* Cl solute at the bcc Mo Σ13 (510)[001] STGB, substituting for Mo, 1.32 solute atoms per nm²: PBEsol + Landauer transport (remark: the same calculation in r2SCAN missed its lab check on pure metals' clean boundaries; may not be converged) specific resistance added to the clean boundary's 0.166 fΩ m², specific resistance 0.726 fΩ m², mean electron reflection probability 48.0 %, Landauer conductance per area 0.6609 ×10¹⁵ S/m²
* C at the Σ13 (510)[001] symmetric tilt grain boundary in fcc Cu, interstitial, 3.07 solute atoms per nm²: LAK + Landauer transport (remark: the same calculation in r2SCAN missed its lab check on pure metals' clean boundaries; may not be converged) specific resistance added to the clean boundary's 0.325 fΩ m², specific resistance 0.440 fΩ m², mean electron reflection probability 33.1 %, Landauer conductance per area 0.7532 ×10¹⁵ S/m²
* C (interstitial) at a grain boundary in NiAl (CsCl prototype, symmetric tilt, Σ5 (310)[001]), 1.29 solute atoms per nm²: LAK + Landauer transport (remark: the same calculation in r2SCAN missed its lab check on pure metals' clean boundaries) specific resistance added to the clean boundary's 0.147 fΩ m², specific resistance 0.742 fΩ m², mean electron reflection probability 42.5 %, Landauer conductance per area 0.5734 ×10¹⁵ S/m²
* C interstitial at the 53° asymmetric GB (12 -10 -2 3)/(-4 -6 10 13) in hcp Ru, site ranked 37 of 123 from the most stable by a learned potential, 0.77 solute atoms per nm²: r2SCAN + Landauer transport (remark: this method missed its lab check on pure metals' clean boundaries) specific resistance added to the clean boundary's -0.015 fΩ m², specific resistance 0.772 fΩ m², mean electron reflection probability (incident from the (12 -10 -2 3) grain) 51.4 %, mean electron reflection probability (incident from the (-4 -6 10 13) grain) 58.7 %, Landauer conductance per area 0.7129 ×10¹⁵ S/m²